A neutral Sb vacancy (V_Sb) (5-fold site) in Sb3Ti2Zn (P-4m2) (24 atoms/cell) was studied in r²SCAN, where its density of states N(E) averaged over approximately EF ± 0.4 eV equals 0.670 states/eV per atom.

A Sb substitutional on Nb (Sb_Nb) in A15 niobium-tin (site fraction 1/24) was studied in r²SCAN, where its substitution energy E_sub equals 0.41 eV.